DFT-r2SCAN gives hexagonal Ba$_5$Al$_5$Pb (P$\bar{6}$m2, No. 187) an electrons per atom (filled shells, Pb 6p) of 4.2 and a band centre from the Fermi level (filled shells, Pb 6p) of -0.84 eV.